RbNi2P2 (Cmcm) was studied in DFT (r2SCAN), where its net magnetization equals 0.0 μB per atom.

Within DFT (r2SCAN), Ca3Al2Ge3O12 (#5) is found to have a net magnetization of 0.0 μB per atom.